compound, symmetry, theory, remark, CsRbO2–RbNaO2 mixing energy (Pmmn endmembers as reference) [meV per atom]
CsRb6Na5O12, Pmm2, PBE+D3, doubtful: the cell and its end members may not have kept one structure, 22.38